We ran r²SCAN on TaMoN2 in P-6m2 and found that its elastic constant C13 is 217.8 GPa, its elastic constant C33 is 749.2 GPa, its elastic constant C44 is 156.6 GPa, its Voigt-Reuss-Hill Poisson ratio ν_VRH is 0.267, its longitudinal wave velocity of the polycrystalline aggregate is 7.165 km/s and its transverse elastic wave velocity in the polycrystal is 4.040 km/s.
When InSc2Se in R-3m, #166 is calculated with PBEsol, the elastic constant C13 is 61.30 GPa, the elastic constant C33 is 119.4 GPa, the elastic constant C44 is 57.37 GPa, the Voigt-Reuss-Hill Poisson ratio ν_VRH is 0.284, the longitudinal wave velocity of the polycrystalline aggregate is 4.839 km/s and the transverse elastic wave velocity in the polycrystal is 2.659 km/s.
We ran LDA on TiNBr (titanium nitride bromide) in R-3m, #166 (on the lattice of ZrNBr) (remark: doubtful: the result may have an error that comes from the set-up or the analysis) and found that its elastic constant C13 is -5.36 GPa.
When RuLi4O4 in I4/m, #87 is calculated with r²SCAN, the elastic constant C13 is 63.60 GPa, the elastic constant C33 is 85.28 GPa, the elastic constant C44 is 30.63 GPa, the highest spin moment of any atom is 1.684 μB, the Voigt-Reuss-Hill Poisson ratio ν_VRH is 0.310 and the longitudinal wave velocity of the polycrystalline aggregate is 5.995 km/s.
When UAg2F8 in I4/mmm, #139 is calculated with PBEsol, the elastic constant C13 is 36.89 GPa, the elastic constant C33 is 92.58 GPa, the elastic constant C44 is 5.96 GPa, the Voigt-Reuss-Hill Poisson ratio ν_VRH is 0.424, the longitudinal wave velocity of the polycrystalline aggregate is 2.665 km/s and the transverse elastic wave velocity in the polycrystal is 0.969 km/s.
When UAsTe in P4/nmm, #129 is calculated with PBEsol, the elastic constant C13 is 63.12 GPa, the elastic constant C33 is 104.5 GPa, the elastic constant C44 is 39.83 GPa, the highest spin moment of any atom is 2.018 μB, the Voigt-Reuss-Hill Poisson ratio ν_VRH is 0.298 and the longitudinal wave velocity of the polycrystalline aggregate is 3.651 km/s. When UAsTe (UGeTe type, I4/mmm) is measured, the ordered moment is 1.6 μB (for U).
We ran r²SCAN on Sc2Co3In in P63/mmc and found that its elastic constant C13 is 77.67 GPa, its elastic constant C33 is 153.8 GPa, its elastic constant C44 is 12.62 GPa, its highest spin moment of any atom is 1.776 μB, its Voigt-Reuss-Hill Poisson ratio ν_VRH is 0.368 and its longitudinal wave velocity of the polycrystalline aggregate is 4.851 km/s.
We ran PBEsol on Ag3TiZr2 in P4/mmm, #123 and found that its elastic constant C13 is 102.5 GPa, its elastic constant C33 is 176.3 GPa, its elastic constant C44 is 73.09 GPa, its highest spin moment of any atom is 0.638 μB, its Voigt-Reuss-Hill Poisson ratio ν_VRH is 0.347 and its longitudinal wave velocity of the polycrystalline aggregate is 4.463 km/s.
We ran PBEsol on LiCd2GaSe4 in I-4 and found that its elastic constant C13 is 36.88 GPa, its elastic constant C33 is 57.51 GPa, its elastic constant C44 is 21.03 GPa, its Voigt-Reuss-Hill Poisson ratio ν_VRH is 0.336, its longitudinal wave velocity of the polycrystalline aggregate is 3.627 km/s and its transverse elastic wave velocity in the polycrystal is 1.802 km/s.
When Pt2ReSSe5 in P3m1, #156 is calculated with rVV10, the elastic constant C13 is 31.79 GPa, the elastic constant C33 is 41.83 GPa, the elastic constant C44 is 23.17 GPa, the highest spin moment of any atom is 0.842 μB and the Voigt-Reuss-Hill Poisson ratio ν_VRH is 0.276.
When HfZn2SiO6 in R3, #146 is calculated with r²SCAN, the elastic constant C13 is 147.0 GPa, the elastic constant C44 is 113.3 GPa, the transverse elastic wave velocity in the polycrystal is 3.942 km/s and the elastic Debye temperature θ_D is 608.7 K.
When Co2BaSi in P63/mmc, #194 is calculated with PBEsol, the elastic constant C13 is 3.81 GPa, the elastic constant C33 is 102.7 GPa, the elastic constant C44 is 12.59 GPa, the highest spin moment of any atom is 0.872 μB, the Voigt-Reuss-Hill Poisson ratio ν_VRH is 0.274 and the longitudinal wave velocity of the polycrystalline aggregate is 4.102 km/s.
When Sc4CoCu3 in P4/mmm is calculated with r²SCAN, the elastic constant C13 is 68.94 GPa, the elastic constant C33 is 149.4 GPa, the elastic constant C44 is 50.22 GPa, the orbital moment m_orb of the most strongly magnetic element is 0.033 μB, the Voigt-Reuss-Hill Poisson ratio ν_VRH is 0.287 and the longitudinal wave velocity of the polycrystalline aggregate is 5.465 km/s.
When CsHI2 in I4/mcm is calculated with PBEsol, the elastic constant C13 is 6.36 GPa, the elastic constant C33 is 11.19 GPa, the elastic constant C44 is 4.20 GPa, the Voigt-Reuss-Hill Poisson ratio ν_VRH is 0.294, the longitudinal wave velocity of the polycrystalline aggregate is 1.936 km/s and the transverse elastic wave velocity in the polycrystal is 1.045 km/s.
We ran PBEsol on FeIr4Cd3 in P4/mmm and found that its elastic constant C13 is 194.3 GPa, its elastic constant C33 is 224.5 GPa, its elastic constant C44 is 112.6 GPa, its highest spin moment of any atom is 3.110 μB, its Voigt-Reuss-Hill Poisson ratio ν_VRH is 0.372 and its longitudinal wave velocity of the polycrystalline aggregate is 4.241 km/s.
When MnRu2In3 in P4/mmm is calculated with LDA, the elastic constant C13 is 140.8 GPa, the elastic constant C33 is 223.9 GPa, the elastic constant C44 is 97.73 GPa, the highest spin moment of any atom is 2.902 μB, the magnetocrystalline anisotropy energy (positive for an easy axis) is -0.078 meV atom⁻¹ and the magnetocrystalline anisotropy energy density (positive for an easy axis) is -0.796 MJ/m³.